First-principles data

compound & symmetry & system & method & remark & result \\
\hline
Al$_{6}$InP$_{4}$As$_{3}$ & R3m & neutral antisite arsenic on the aluminum sublattice (As$_{\mathrm{Al}}$) (site 3 of 6), 42-atom supercell & HSE06 & - & average outward displacement of the defect's nearest neighbors 0.125 Å; largest displacement magnitude among host-lattice atoms 0.142 Å \\
tetragonal BaO2 & I4/mmm & B substituting for O, 1 in 16 & r2SCAN+rVV10 & - & net spin magnetic moment per cell 0.969 μ_B; largest local magnetic moment (spin contribution) 0.079 μ_B \\
AlCoTa$_{4}$ & P4/mcc & (101) surface plane, 7.8-Å-thick slab & mBEEF & doubtful: it includes the strain energy of another functional's geometry & specific surface energy 2.6 J/m^2 \\
RhAuO$_{2}$ & P6$_{3}$/mmc & (10-10) surface plane, 10.6-Å-thick slab & HSE06 & - & theoretical smallest direct gap 1.296 eV \\
Zn$_{7}$S$_{4}$Se$_{3}$ & Cm & neutral sulfur interstitial (S$_{\mathrm{i}}$), 28-atom supercell & LDA & - & theoretical largest gap near E$_{F}$ 1.306 eV; theoretical gap between the highest occupied and lowest unoccupied levels 1.306 eV \\
niobium monosulfide & P3m1 & lutetium atom occupying a niobium lattice site (Lu$_{\mathrm{Nb}}$), 1 of 18 replaced & r2SCAN & - & substitution energy E$_{sub}$ -1.7 eV \\
Pd8SbP2 & C2/m & Ag substituting for Pd (site 3 of 3), 6.25% Ag & r2SCAN & - & a-axis lattice constant 7.421 Å; lattice parameter b 10.85 Å; lattice parameter c 4.395 Å; average distance from the dopant site to its 2 nearest neighbors 2.651 Å; atomic volume change ΔΩ/Ω$_{0}$ 1.131 % \\
Sc2Nb2Fe2Si3Ge & Cm & - & v2-sregTM & - & density of states N(E) averaged over approximately E$_{F}$ ± 0.4 eV 0.751 states/eV per atom \\
Co$_{2}$FeMn & I-4m2 & - & MS-B86bl & - & density of states N(E) averaged over approximately E$_{F}$ ± 0.4 eV 0.870 states/eV per atom; spin polarisation in the vicinity of the Fermi level -21.75 %; largest local magnetic moment (spin contribution) 2.103 μ_B \\
Cd$_{2}$MgSSe$_{2}$ & P3m1 & - & r2SCAN-L & doubtful: it includes the strain energy of another functional's geometry & formation enthalpy -0.9 eV atom⁻¹ \\
CuRhTi$_{6}$ & I4/mmm & (100) surface plane, 6.4-Å-thick slab & r2SCAN & - & average nearest-neighbour interatomic distance 2.609 Å; separation of the film's two opposite outermost atomic planes 4.394 Å; shortest interatomic distance d$_{min}$ 2.520 Å \\
Co4AgAl5 & P4/mmm & (110) surface, 6.0 Å film & LDA & - & vacuum work function 4.9 eV \\
gamma-manganese dioxide & C2/m & (001) surface plane, 15.0-Å-thick slab & r2SCAN+rVV10 & not the ground state & VBM depth below vacuum 7.3 eV \\
CaRbCO$_{3}$F & P-6m2 & (11-20) surface plane, 7.7-Å-thick slab & r2SCAN+D3(BJ)-ATM & - & specific surface energy 0.6 J/m^2 \\
SnHfSc & P4/nmm & - & HISS & - & theoretical electronic band gap 0.0 eV \\
Al$_{3}$In$_{2}$PAs$_{4}$ & I-4m2 & germanium atom occupying an arsenic lattice site (Ge$_{\mathrm{As}}$) (site 1 of 2), 1 of 12 replaced & EV93 & - & theoretical largest gap near E$_{F}$ 1.225 eV; theoretical gap between the highest occupied and lowest unoccupied levels 0.000 eV \\
PdNbTaS$_{6}$ & Cm & - & HSE06+D3(BJ) & - & mean atomic volume 18 A^3/atom \\
Al$_{4}$Ni$_{5}$Sc & P4/mmm & (110) surface plane, 4.1-Å-thick slab & LDA & doubtful & density of states N(E) averaged over approximately E$_{F}$ ± 0.2 eV 0.572 states/eV per atom \\
Sr$_{2}$P & R-3m & (11-20) surface plane, 8.9-Å-thick slab & vdW-DF & - & density of states N(E) averaged over approximately E$_{F}$ ± 0.2 eV 0.241 states/eV per atom \\
CrAu8Ag2 & P-1 & (001) surface, 15.1 Å film & r2SCAN & not the ground state; doubtful: it includes the strain energy of another functional's geometry & specific surface energy 1.1 J/m^2 \\
In$_{4}$AgRh$_{5}$ & P4/mmm & (101) surface plane, 12.5-Å-thick slab & HSE06 & - & vacuum work function 3.8 eV \\
InSnI3 & C2/m & (110) surface, 12.9 Å film & r2SCAN & - & EA 3.6 eV \\
Al$_{8}$Cu$_{2}$Ni$_{2}$Pt$_{3}$Co & I4mm & - & r2SCAN & - & magnetic moment per atom 0.1 Bohr magnetons per atom \\
WRh3Al2 & - & (101) film, about 11 Å thick ({301} on the underlying tetragonal axes), with Co for the outermost Al & r2SCAN & - & vacuum work function 4.2 eV \\
Pt$_{2}$PdTa$_{3}$ & P4/mmm & - & PBEsol & - & elastic constant C$_{33}$ 423.1 GPa; elastic constant C$_{44}$ 154.8 GPa; VRH Poisson's ratio 0.303; speed of sound (longitudinal, polycrystalline) 4.766 km s⁻¹; polycrystalline shear wave velocity 2.535 km s⁻¹; θ$_{D}$ from elastic constants 335.8 K \\
GaInPSb & P3m1 & (11-20) surface plane, 8.4-Å-thick slab & r2SCAN & - & VBM depth below vacuum 5.0 eV \\
BaAs$_{2}$P & C2/m & (001) surface plane, 13.5-Å-thick slab & HSE06 & - & specific surface energy 0.7 J/m^2 \\
Cd$_{6}$K$_{3}$Rb$_{3}$As$_{5}$P & P31m & - & HLE17 & - & theoretical electronic band gap 0.3 eV \\
Rb2In2As2O & C2/m & - & MACE-MPA-0 (machine-learned potential) & - & wavenumber of the lowest-lying optical phonon at the Brillouin zone centre (negative if imaginary) 53.84 cm^-1 \\
TiZrHfS6 & Cm, no. 8 & - & HLE16 & - & hole effective mass (harmonic mean over directions) 0.534 m_0 \\
wurtz-stannite AgCd2GaSe4 & Pmn21 & - & PET-OMAD-S+D3(BJ) (machine-learned potential) & - & mean atomic volume 25 A^3/atom \\
vanadium oxydifluoride & Imm2 & free-standing 2D crystal, 2-layer & BEEF-vdW & - & energy of cleavage 0.2 J/m^2 \\